Within DFT-HSE06, CoVAsO₆ (P3̄1c, no. 163) is found to have a computed min. direct gap of 2.27 eV. Within DFT-HSE06, Bi₂MgTiO₆ (R3, no. 146) is found to have a computed min. direct gap of 4.08 eV, a computed band gap in the presence of spin-orbit coupling of 3.66 eV and a computed min. direct gap (incl. SOC) of 3.73 eV. Ga₂ZrBr₄Cl₂ (C2/m, no. 12) was studied in DFT-HSE06, where its computed min. direct gap equals 3.35 eV and its computed band gap in the presence of spin-orbit coupling equals 3.06 eV. CsCrPuS₃ (Cmcm, no. 63) was studied in DFT-HSE06, where its computed min. direct gap equals 0.85 eV.